Simulation summary

[GGA-PBE] La4Zr3O12 (space group R-3), (10-10) biaxial strain, ε = -1.6%: elastic strain energy = 5.452 meV/atom, mean biaxial stress (tension positive) = -3.737 GPa
[GGA-PBE] SnGeS2 (space group Cm): K_0 = 35 GPa
[LDA] TaNbP2 (space group Imm2): Voigt–Reuss–Hill shear modulus = 121.2 GPa, polycrystalline Young's modulus (Hill) = 306.8 GPa
[GGA-PBE] NiSnNb2O8 (space group C2/m): cell volume per atom = 14.0 Å³ per atom
[r2SCAN+rVV10] In3PAs2 (space group C222) (remark: doubtful: it includes the strain energy of another functional's geometry): ΔH_f = -0.35 eV per atom
[GGA-PBE] YScAl2O6 (space group P-3m1): theoretical E_g^dir = 4.137 eV
[GGA-PBEsol] Pb2BiNbO6 (space group P4/mmm): cell volume per atom = 14.9 Å³ per atom
[PET-MAD-S 1.6 (machine-learned potential)] MgAg2In (space group Fm-3m), under uniaxial strain of -1.5% in the [111] direction: elastic strain energy = 1.706 meV/atom, longitudinal stress in uniaxial tension (+) or compression (−) = -1.972 GPa
[r2SCAN+rVV10] GaAlSb2 (space group Cm): density of states within about 0.2 eV of the Fermi energy = 0.378 states/eV per atom
[PET-MAD-S 1.6 (machine-learned potential)] In4Al2P5Sb (space group Cm): Debye temperature derived from elastic moduli = 304.6 K
[GGA-PBEsol] CdZnO2 (space group Pmc21), Pm order with 67% unlike pairs: energy relative to the P3m1 ordering = -38.44 meV/atom
[PBE+SOC] Sc2Se2Te, atomically thin sheet: directionally averaged hole effective mass (harmonic mean) = 0.160 m₀
[GGA-PBE] SrPbTi2O6 (space group I-42m), +2% uniaxial strain along [001]: unit-cell parameter a = 5.547 Å, lattice constant c = 8.079 Å, mass per unit volume = 6.501 g/cm^3, average nearest-neighbour interatomic distance = 2.123 Å, min. Sr–1NN distance = 2.681 Å, longest Sr bond length in the first coordination shell = 2.956 Å
[GFN1-xTB (tight binding)] GeSi2N4 (space group P21/m), under uniaxial strain of +1.6% in the [001] direction: cell volume per atom = 11.9 Å³ per atom
[MACE-MPA-0 (machine-learned potential)] Al4As3P (space group P-43m): cell volume per atom = 22.6 Å³ per atom
[Stillinger-Weber (force field)] 10H-ZnS, (10-10) biaxial strain, ε = -0.8%: elastic strain energy = 0.799 meV/atom, mean biaxial stress (tension positive) = -0.843 GPa
[SCAN] Na3AuO (space group Pm-3m) (remark: without LO-TO splitting): maximum zone-center phonon frequency (no LO-TO splitting) = 386 cm⁻¹
[PBE+D3(BJ)] Zr2TiSnS8 (space group P2/m), under uniaxial strain of +1.5% in the [100] direction: longest Ti bond length in the first coordination shell = 2.486 Å, average strain perpendicular to the loading direction = -0.325 %
[GGA-PBEsol] ScInGa2O6 (space group R3): electron effective mass = 0.29 m₀
[r²SCAN] Ge2HfTiO6 (space group I4mm), at a pressure of 6 GPa: directionally averaged hole effective mass (harmonic mean) = 0.613 m₀
[GFN1-xTB (tight binding)] zincblende SiGe: relative total energy (Pmma phase taken as zero) = 14.71 meV/atom
[GGA-PBEsol] PbRuO4 (space group P-421m) (remark: doubtful: the average over energy may be far from the value at the Fermi level itself, and can even change the other way): density of states within about 0.4 eV of the Fermi energy = 0.423 states/eV per atom
[LDA] TiNbCo4 (space group R-3m): density of states within about 0.4 eV of the Fermi energy = 1.438 states/eV per atom
[PET-OMAD-S (machine-learned potential)] In5ScN6 (space group Cm): softest optical mode frequency at q = 0 (negative if unstable) = 79.43 cm⁻¹
[r2SCAN+rVV10] W2Mo2Te5SSe2 (space group Cm), (100) biaxial strain, ε = +2.4%: cell volume per atom = 24.3 Å³ per atom
[GGA-PBEsol] In4PO4I (space group C2/m), on the lattice of Bi4PO4I: density of states within about 0.2 eV of the Fermi energy = 0.154 states/eV per atom
[PET-MAD-S 1.6+D3(BJ) (machine-learned potential)] AuSbV2O7 (space group C2): cell volume per atom = 14.3 Å³ per atom
[GGA-PBE] ScTa2V (space group Pmm2): ΔH_f = 0.25 eV per atom
[GGA-PBE] SnWO5 (space group Pmm2): unit-cell parameter a = 3.845 Å, unit-cell edge length b = 7.754 Å, lattice constant c = 6.273 Å, mass per unit volume = 6.794 g/cm^3, average nearest-neighbour interatomic distance = 1.885 Å
[GGA-PBEsol] TiO2 (space group P3121): unit-cell parameter a = 5.702 Å, lattice constant c = 6.262 Å, mass per unit volume = 2.256 g/cm^3, average nearest-neighbour interatomic distance = 1.805 Å [measured: TiO2 (rutile, P42/mnm): density = 4.24 g/cm³ (specific gravity)]
[rev-vdW-DF2] h-BN (space group P63/mmc), -2.4% uniaxial strain along [1-100]: average strain perpendicular to the loading direction = 0.219 %
[PBE+U] SnMnFe3O7 (space group P63): ΔH_f = -1.65 eV per atom